{"formula": "O vacancy near the interface of SiO₂ on polar 4H-SiC surfaces", "case": "5.3 Å from the C-face 4H-SiC (000-1) interface (interface 2) into the amorphous SiO₂, bonded to 2 Si", "xc": "r2SCAN", "remark": "one site in one model; shallow levels aren't counted", "favored charge state with the Fermi energy at the 4H-SiC VBM [e]": 2, "defect charge state with the Fermi level at the conduction band edge of 4H-SiC [e]": 0.00}